DFT results

Formula  Space group  Case  Method  Remark  Result
an isolated pair of neutral H and Mn atoms  -  lowest electronic state found  scalar-relativistic r2SCAN  -  excitation energy from the lowest to the next electron configuration found at 0.25 Å 0.12 eV; excitation energy from the lowest to the next electron configuration found at 0.3 Å 0.16 eV; excitation energy from the lowest to the next electron configuration found at 0.35 Å 0.25 eV; excitation energy from the lowest to the next electron configuration found at 0.4 Å 0.38 eV; excitation energy from the lowest to the next electron configuration found at 0.45 Å 0.53 eV; excitation energy from the lowest to the next electron configuration found at 0.5 Å 0.67 eV
Ba5Pb3  I4/mcm  r2SCAN structure  DFT-HSE06  the structure isn't fully relaxed; its Fermi surface is small, so slight doping could change this greatly  G/A (ballistic) across (001) 0.0200 ×10¹⁵ S/m²; G/A (ballistic) across (100) 0.0374 ×10¹⁵ S/m²; G/A (ballistic) across (110) 0.0390 ×10¹⁵ S/m²; G/A (ballistic) across (101) 0.0359 ×10¹⁵ S/m²; G/A (ballistic) across (111) 0.0379 ×10¹⁵ S/m²
interstitially incorporated Al in amorphous W₄N  -  relaxed from the largest voids, site-averaged  DFT-r2SCAN  a learned potential made the glass  atoms-in-molecules (AIM) charge on Al at the saddle of the easiest diffusion jump 2.05 e; volume enclosed by the zero-flux surfaces around Al at the lowest-barrier hop's saddle point 5.1 Å³; magnetic moment of Al at the saddle point of the lowest-barrier hop 0.0 Bohr magnetons; d_NN(Al) at the saddle point of the lowest-barrier hop 1.91 Å
am-InGaZnO₄  -  Ga atom (neighbours O at 1.82, 1.85, 1.86 and 1.92 Å; nearest metal Zn at 2.86 Å; 4.12 Å from the defect) at an O vacancy (charge +1; the missing O was bonded to 2 In and 1 Ga; nearest metals In at 1.7 Å, Ga at 1.9 Å, In at 2.3 Å, Ga at 3.7 Å and Ga at 3.7 Å)  HSE06 on r2SCAN geometries  not checked against measurements; a learned potential made the glass; this method's Ga and In couplings were 30 to 70% too small in two measured radicals; the isotropic part lacks core polarization; this form is never the stable one in HSE06  isotropic hyperfine coupling a_iso of gallium-69 59.3 MHz; principal hyperfine parameter A_ii(⁶⁹Ga), smallest by absolute value 56.4 MHz; intermediate-magnitude ⁶⁹Ga A-tensor principal component 56.7 MHz; largest-magnitude principal value of the ⁶⁹Ga hyperfine tensor 64.9 MHz